Simulation summary

a-Si$_3$N$_4$ with 4.3 NH$_2$/nm² and 4.3 NH/nm², reaction GeH4 → GeH3* + H* (with the H going to the surface's N, opening one of the surface's Si-N bonds), supercell area 1.16 nm², p$_{gas}$ = 10 Pa by transition-state theory on optB88-vdW//r2SCAN+rVV10 (remark: r2SCAN+rVV10 missed its lab check on sticking probabilities; its edge-sharing tetrahedra may be unusually reactive; one patch of a glass that a learned potential made; the product can fall back, so it assumes a further step that takes 1 s; the slab has a lower form) => log10 of the net rate per site in s⁻¹ at 150 °C, ignoring competing reactions -11.7, log10 of the net rate per site in s⁻¹ at 250 °C, ignoring competing reactions -11.5, log10 of the net rate per site in s⁻¹ at 350 °C, ignoring competing reactions -11.4, log10 of the net rate per site in s⁻¹ at 450 °C, ignoring competing reactions -11.3
a-SiO$_2$ with an OH site density of 4.1 sites/nm², reaction [CH3O3S]* + Mo(CO)6 → [CH3O3S]Mo(CO)5* + CO at a full inhibitor layer of methanesulfonic acid (bound by MeSO3H + OH* → CH3SO3* + H2O; 3.4 per nm²), supercell area 1.45 nm², p$_{gas}$ = 10 Pa by transition-state theory on optB88-vdW//r2SCAN+rVV10 (remark: not checked against measurements; one patch of a glass that a learned potential made; the slab has a lower form; with estimated vibrations) => log10 of the net rate per site in s⁻¹ at 150 °C, ignoring competing reactions -9.0, log10 of the net rate per site in s⁻¹ at 250 °C, ignoring competing reactions -7.2, log10 of the net rate per site in s⁻¹ at 350 °C, ignoring competing reactions -6.0
a-Al$_2$O$_3$ with an OH site density of 7.2 sites/nm², reaction O-H* + PH2(tBu) → O-PH2* + isobutane (PH2(tBu) = (tert-butyl)phosphine), supercell area 1.11 nm², p$_{gas}$ = 10 Pa by transition-state theory on ωB97M-V//r2SCAN+rVV10 (remark: r2SCAN+rVV10 missed its lab check on sticking probabilities; one patch of a glass that a learned potential made; other bonds change too; the slab has a lower form; with estimated vibrations) => log10 of the net rate per site in s⁻¹ at 150 °C, ignoring competing reactions -25.5, log10 of the net rate per site in s⁻¹ at 250 °C, ignoring competing reactions -20.6, log10 of the net rate per site in s⁻¹ at 350 °C, ignoring competing reactions -17.3, log10 of the net rate per site in s⁻¹ at 450 °C, ignoring competing reactions -14.8
a-HfO$_2$ with an OH site density of 6.7 sites/nm², reaction O-H* + Hf(OtBu)4 → O-Hf(OtBu)3* + tBuOH (Hf(OtBu)4 = tetrakis(tert-butoxo)hafnium) at a full inhibitor layer of butanethiol (bound by BuSH + OH* → C4H9S* + H2O; 3.3 per nm²), less one molecule per cell,, supercell area 1.19 nm², p$_{gas}$ = 10 Pa by transition-state theory on ωB97M-V//r2SCAN+rVV10 (remark: not checked against measurements; an unconfirmed saddle; crowded by its periodic images; one patch of a glass that a learned potential made; the separated products may be too high; with estimated vibrations) => log10 of the net rate per site in s⁻¹ at 150 °C, ignoring competing reactions 4.1, log10 of the net rate per site in s⁻¹ at 250 °C, ignoring competing reactions 3.0, log10 of the net rate per site in s⁻¹ at 350 °C, ignoring competing reactions 1.5
clean W(110), reaction BuPO3H2 → C4H10O3P* + H* (by C-H scission; BuPO3H2 = butylphosphonic acid), supercell area 1.13 nm², p$_{gas}$ = 10 Pa by transition-state theory on r2SCAN+rVV10 (remark: this method missed its lab check on sticking probabilities; assumes that the H is carried off; with estimated vibrations) => log10 of the net rate per site in s⁻¹ at 150 °C, ignoring competing reactions 4.3, log10 of the net rate per site in s⁻¹ at 250 °C, ignoring competing reactions 4.3, log10 of the net rate per site in s⁻¹ at 350 °C, ignoring competing reactions 4.3, log10 of the net rate per site in s⁻¹ at 450 °C, ignoring competing reactions 4.2
clean Ru(0001), reaction [C2F3O2]* + HfCl4 → Cl* + [C2F3O2]HfCl3* at a full inhibitor layer of CF3COOH (bound by CF3COOH → C2O2F3* + ½ H2; 6.3 per nm²), less one molecule per cell,, supercell area 1.57 nm², p$_{gas}$ = 10 Pa by transition-state theory on rev-vdW-DF2//r2SCAN+rVV10 (remark: not checked against measurements; from a constrained structure, not a true saddle; the top may be a constrained point on the way into the layer; with estimated vibrations) => log10 of the net rate per site in s⁻¹ at 150 °C, ignoring competing reactions -12.9, log10 of the net rate per site in s⁻¹ at 250 °C, ignoring competing reactions -10.5, log10 of the net rate per site in s⁻¹ at 350 °C, ignoring competing reactions -9.3
clean (100) surface of TiN, reaction InCp → C5H4In* + H* (by C-H scission, with the H going to the surface's N; InCp = (cyclopentadienyl)indium), supercell area 1.16 nm², p$_{gas}$ = 10 Pa by transition-state theory on rev-vdW-DF2//r2SCAN+rVV10 (remark: this method missed its lab check on sticking probabilities; its electronic state is in doubt; the product can fall back, so it assumes a further step that takes 1 s; with estimated vibrations) => log10 of the net rate per site in s⁻¹ at 150 °C, ignoring competing reactions -18.1, log10 of the net rate per site in s⁻¹ at 250 °C, ignoring competing reactions -16.9, log10 of the net rate per site in s⁻¹ at 350 °C, ignoring competing reactions -16.2, log10 of the net rate per site in s⁻¹ at 450 °C, ignoring competing reactions -15.6
clean Mo(110), reaction Mo(CO)6 → Mo(CO)5* + CO* at a full inhibitor layer of trimethoxy(phenyl)silane (bound by SiPh(OMe)3 → SiC9H13O3* + ½ H2; 1.3 per nm²), less one molecule per cell,, supercell area 1.54 nm², p$_{gas}$ = 10 Pa by transition-state theory on rev-vdW-DF2//r2SCAN+rVV10 (remark: not checked against measurements; from a constrained structure, not a true saddle; with estimated vibrations) => log10 of the net rate per site in s⁻¹ at 150 °C, ignoring competing reactions 4.2, log10 of the net rate per site in s⁻¹ at 250 °C, ignoring competing reactions 4.2, log10 of the net rate per site in s⁻¹ at 350 °C, ignoring competing reactions 4.1